Calculated properties

- AcBbA BcCaB configuration of double-layer Al₂Se₃ (α-In₂Se₃ structure type, inner cations tetrahedral, outer cations octahedral), registry given bottom first, anions in caps: rev-vdW-DF2 with spin-orbit coupling (remark: not checked against measurements) interlayer electrostatic potential difference (top minus bottom, averaged over each layer's atoms) 0.9 mV